First-principles data

NbSeS [Cm, No. 8], wavelength: 550, thickness: 200 | r²SCAN, from the optical spectrum | free-carrier plasma energy 1.92 eV
Pd3Si [R-3c, No. 167], wavelength: 633, thickness: 10 | PBEsol, from the optical spectrum | free-carrier plasma energy 2.11 eV